The band of the antisymmetric N-H stretch of NH2 bonded to Hf (2 modes per cell) at the reacting site after the step N-Hf(NH2)(NMe2)2* + NH3 → N-Hf(NH2)2(NMe2)* + HNMe2 (earlier: Hf(NMe2)4 binds at N-H and loses NMe2 as HNMe2, then NH3 replaces the grafted group's NMe2 with NH2, releasing HNMe2) on β-Si3N4(0001) with 6.0 NH2 and 6.0 NH per nm² (1.5 nm² cell) was studied in DFT (PBEsol) (remark: not checked against measurements; another conformer than in r2SCAN+rVV10; the product may have lower forms; rough, from few k-points), where its integrated IR absorption intensity per cell, summed over both in-plane polarisations equals 5.9 km/mol.

Within DFT (PBEsol), the band of the scissor of NH2 bonded to Hf and Si (one mode per cell) at the reacting site after the step N-H* + Hf(NEtMe)4 → N-Hf(NEtMe)3* + HNEtMe on Si(100)-(2×1), with one NH2 and one H on each dimer, and every NH2 on the same side of the row (1.2 nm² cell) (remark: not checked against measurements; the product may have lower forms) is found to have an out-of-plane IR intensity per cell of 2.0 km/mol.

Within rev-vdW-DF2, the band of the symmetric Mo-Cl stretch of Cl bonded to Mo and Rh (mixed with the Rh-Cl stretch of Cl bonded to Mo and Rh; one mode per cell) at the reacting site after the step MoCl5 → MoCl4* + Cl* on bare rhodium (111) substrate (in-plane cell area of 1.0 nm²) (remark: not checked against measurements; the product may have lower forms) is found to have an out-of-plane IR intensity per cell of 3.0 km/mol.

Within DFT (PBEsol), the band of the Si-O stretch of O bonded to two Al and Si (one mode per cell) at the reacting site after the step O-H* + Si(nPr)Cl3 → O-Si(nPr)Cl2* + HCl on OH-terminated α-Al2O3(0001) with 15.3 bridging OH nm⁻² (in-plane cell area of 1.4 nm²) (remark: not checked against measurements; the product may have lower forms; rough, from few k-points) is found to have an integrated IR absorption intensity per cell, summed over both in-plane polarisations of 37 km/mol.

Within DFT (PBEsol), the band of the rock of CH3 bonded to N (the lower in wavenumber of 2 such; one mode per cell) at the reacting site after the step NMe2* → MeN=CH2* + H* (earlier: NMe2 is adsorbed alone) on bare ruthenium (0001) substrate (in-plane cell area of 1.0 nm²) (remark: not checked against measurements; the product may have lower forms) is found to have an out-of-plane IR intensity per cell of 0.0 km/mol.

The band of the antisymmetric Si-O stretch of OH bonded to Si (mixed with the bend of OH bonded to Si; 2 modes per cell) at the reacting site before the step O-H* + HfCl4 → O-HfCl3* + HCl on alpha-quartz SiO2(0001) carrying 9.7 geminal silanols per square nanometre (in-plane cell area of 1.4 nm²) was studied in r2SCAN+rVV10 (remark: not checked against measurements), where its out-of-plane IR intensity per cell equals 2.7 km/mol.

Within rev-vdW-DF2, the band of the C-C stretch of CH3 bonded to C (mixed with the O-C stretch of CH2 bonded to C and O; the higher in wavenumber of 2 such; one mode per cell) at the reacting site after the step O-H* + Si(OEt)4 → O-Si(OEt)3* + EtOH on amorphous InGaZnO4 with 6.9 OH per nm² (1.2 nm² cell) (remark: not checked against measurements; one small patch, and a learned potential made the glass; the product may have lower forms) is found to have an out-of-plane IR intensity per cell of 1.4 km/mol.

The band of the C-H stretch of CH bonded to two C and Pt (2 modes per cell) at the reacting site after the step Pt(MeCp)Me3 → Pt(MeCp)Me2* + Me* on bare iridium (111) substrate (in-plane cell area of 1.0 nm²) was studied in rev-vdW-DF2 (remark: not checked against measurements; other bonds also changed, which the equation doesn't show; the product may have lower forms), where its out-of-plane IR intensity per cell equals 1.6 km/mol.

Within rev-vdW-DF2, the band of the bend of OH bonded to two Hf (the 2nd highest in wavenumber of 4 such; one mode per cell) at the reacting site before the step O-H* + HfCl4 → O-HfCl3* + HCl on a-HfO2 (6.7 OH/nm²) (in-plane cell area of 1.2 nm²) (remark: not checked against measurements; one small patch, and a learned potential made the glass) is found to have an out-of-plane IR intensity per cell of 17 km/mol.